grain boundary self-diffusion along the (10-13)[1-210] symmetric tilt boundary in hcp Ru
functional: RPBE
remark: the same calculation in r2SCAN missed its lab check
sum of migration energy along [1-210] and any defect formation energy: 2.74 eV
sum of migration energy along [30-3-2] and any defect formation energy: 4.31 eV
activation energy difference relative to bulk diffusion, along the easiest direction: -2.16 eV